Calculations on beryllium [P63/mmc] (-0.8% equibiaxial strain in (0001)) with AM05 (remark: doubtful) yield a lowest zone-center optical phonon frequency (negative if imaginary) of 494.9 cm^-1.
With r2SCAN meta-GGA, we obtain for the La-Sr compound LaSr4 [R-3m] a cell volume per atom of 51.7 Å³ per atom.
Calculations on PbAl2ZrO6 (lead aluminum zirconium oxide) [R32] with HSE06@PBE yield a calculated bandgap of 3.59 eV.
Calculations on ordered Ga0.5Al0.5N [P3m1] (+1% biaxial (0001) strain at constant perpendicular cell length) with SevenNet-l3i5 (machine-learned potential) yield a strain energy E_s of 3.134 meV/atom and an avg. in-plane stress (+ = tension) of 4.409 GPa.
With PBE+D3(BJ), we obtain for 3R-tungsten disulphide an a of 3.156 Å, a c of 18.10 Å, a ρ of 7.910 g cm⁻³, an avg. NN distance r_NN of 2.408 Å, a shortest W nearest-neighbour distance of 2.407 Å and a distance from tungsten to the furthest atom in its first coordination sphere of 2.408 Å. As measured, it has a = 3.162, c = 18.5 Å (rhombohedral) and a density of 7.73 g/cm³ (3R).
With DFT (PBE), we obtain for Ca2Sb (calcium antimonide) [I4/mmm] (cell parameters taken from Ca2Bi) an avg. NN distance r_NN of 3.268 Å and a mean distance between the antimony site and the 9 closest atoms of 3.407 Å.
Calculations on Bi3SbTe6 [R3m] (-2% equibiaxial strain in (0001)) with PBE+D3(BJ) yield an a of 4.271 Å, a c of 61.62 Å, a ρ of 7.748 g cm⁻³, an avg. NN distance r_NN of 3.066 Å, a shortest Te nearest-neighbour distance of 2.999 Å and a distance from tellurium to the furthest atom in its first coordination sphere of 3.224 Å.
Calculations on Co2O6Te [P42/mnm] with PBE+U yield a total magnetic moment per atom of 0.00 Bohr magnetons per atom.